{"formula": "NTi3Zn3", "sg": "No. 227", "case": "B incorporated on the N sublattice, 1 in 4", "xc": "HSE06", "near-Fermi-level density of states (DOS, window half-width ≈ 0.4 eV) [states/eV per atom]": 0.530}
{"formula": "As2FeHf4Zr2", "sg": "No. 38", "xc": "r2SCAN+rVV10", "near-Fermi-level density of states (DOS, window half-width ≈ 0.4 eV) [states/eV per atom]": 0.763, "mixing energy relative to Zr6FeAs2 and Hf6FeAs2 in the P-62m structure [meV per atom]": 30.65}